Computed values

vapor-phase elimination of atomic O from WO₂F to give WOF
functional: CCSD(T)//ωB97X-D3(BJ)
remark: not checked against measurements; some of this molecule's thresholds have a large triples correction
bond dissociation energy (BDE) at 0 K: 7.13 eV

gas-phase dissociation WO2(NEtMe)2 → WO2(NEtMe) + NEtMe
functional: PBE0-D3(BJ)//ωB97X-D3(BJ)
remark: not checked against measurements
bond dissociation energy (BDE) at 0 K: 3.78 eV

vapor-phase elimination of atomic F from FeF₂(CO)₃ to give FeF(CO)₃
functional: B2GP-PLYP-D3(BJ)//ωB97X-D3(BJ)
remark: not checked against measurements; a ground state's spin is unsure; spin-contaminated
bond dissociation energy (BDE) at 0 K: 3.94 eV

vapor-phase elimination of atomic Cl from SbOCl₃ to give SbOCl₂
functional: PBE0-D3(BJ)//ωB97X-D3(BJ)
remark: not checked against measurements
bond dissociation energy (BDE) at 0 K: 2.58 eV

vapor-phase elimination of atomic Cl from MoCl₃I to give MoCl₂I
functional: r2SCAN-D4//ωB97X-D3(BJ)
remark: not checked against measurements
bond dissociation energy (BDE) at 0 K: 3.70 eV

gas-phase dissociation MoO2Cl(OMe) → MoO2Cl + OCH3
functional: PBE0-D3(BJ)//ωB97X-D3(BJ)
remark: not checked against measurements
bond dissociation energy (BDE) at 0 K: 4.05 eV

the gas-phase dissociation HfCpF3 → HfF3 + Cp
functional: r2SCAN-D4//ωB97X-D3(BJ)
remark: not checked against measurements
bond dissociation energy (BDE) at 0 K: 4.20 eV

cleavage of the Bi(SH)–SH bond in gas-phase Bi(SH)₂
functional: r2SCAN-D4//ωB97X-D3(BJ)
remark: not checked against measurements
bond dissociation energy (BDE) at 0 K: 1.99 eV

gas-phase dissociation BCl2(NMe3) → BCl(NMe3) + Cl
functional: CCSD(T)//ωB97X-D3(BJ)
remark: not checked against measurements
bond dissociation energy (BDE) at 0 K: 4.27 eV

vapor-phase elimination of atomic Cl from Si₂H₅Cl to give Si₂H₅, parent molecule: chlorodisilane
functional: r2SCAN-D4//ωB97X-D3(BJ)
remark: not checked against measurements
bond dissociation energy (BDE) at 0 K: 4.40 eV

gas-phase dissociation SnMe3(CH2Ph) → SnMe3 + CH2Ph
functional: ωB97M-V//ωB97X-D3(BJ)
remark: not checked against measurements
bond dissociation energy (BDE) at 0 K: 2.54 eV

vapor-phase elimination of atomic O from PtOF to give PtF
functional: ωB97M-V//ωB97X-D3(BJ)
remark: not checked against measurements; a ground state's spin is unsure
bond dissociation energy (BDE) at 0 K: 4.10 eV

gas-phase dissociation BMe2(iPr) → BMe2 + iPr
functional: PBE0-D3(BJ)//ωB97X-D3(BJ)
remark: not checked against measurements
bond dissociation energy (BDE) at 0 K: 3.88 eV

the gas-phase dissociation SiH3(vinyl) → SiH2(vinyl) + H
functional: B2GP-PLYP-D3(BJ)//ωB97X-D3(BJ)
remark: not checked against measurements
bond dissociation energy (BDE) at 0 K: 3.76 eV

vapor-phase elimination of atomic O from ZrOCl₂ to give ZrCl₂
functional: CCSD(T)//ωB97X-D3(BJ)
remark: not checked against measurements
bond dissociation energy (BDE) at 0 K: 7.71 eV

gas-phase dissociation SiCl(OEt) → SiCl + OEt
functional: ωB97M-V//ωB97X-D3(BJ)
remark: not checked against measurements; a structure keeps a stray imaginary mode
bond dissociation energy (BDE) at 0 K: 4.82 eV

vapor-phase elimination of atomic F from CH₂FCHF₂ to give CHF₂CH₂, parent molecule: 1,1,2-trifluoroethane
functional: r2SCAN-D4//ωB97X-D3(BJ)
remark: not checked against measurements
bond dissociation energy (BDE) at 0 K: 4.55 eV

vapor-phase elimination of atomic F from MoOF₂ to give MoOF
functional: ωB97M-V//ωB97X-D3(BJ)
remark: not checked against measurements
bond dissociation energy (BDE) at 0 K: 5.58 eV

the gas-phase dissociation InCl(NMe3) → InCl + NMe3
functional: CCSD(T)//ωB97X-D3(BJ)
remark: not checked against measurements
bond dissociation energy (BDE) at 0 K: 0.62 eV

unimolecular gas-phase decomposition of Sc(SH) to Sc + SH
functional: CCSD(T)//ωB97X-D3(BJ)
remark: not checked against measurements; a ground state's spin is unsure
bond dissociation energy (BDE) at 0 K: 3.18 eV

vapor-phase elimination of atomic O from SOF₄ to give SF₄
functional: ωB97M-V//ωB97X-D3(BJ)
remark: not checked against measurements
bond dissociation energy (BDE) at 0 K: 3.59 eV

gas-phase dissociation Ta(allyl)Cl4 → Ta(allyl)Cl3 + Cl
functional: PBE0-D3(BJ)//ωB97X-D3(BJ)
remark: not checked against measurements
bond dissociation energy (BDE) at 0 K: 3.27 eV

vapor-phase elimination of atomic H from Si(O)H to give SiO
functional: r2SCAN-D4//ωB97X-D3(BJ)
remark: not checked against measurements
bond dissociation energy (BDE) at 0 K: 1.19 eV

gas-phase dissociation allyl → CH2CHCH + H, parent molecule: allyl radical
functional: r2SCAN-D4//ωB97X-D3(BJ)
remark: not checked against measurements
bond dissociation energy (BDE) at 0 K: 4.48 eV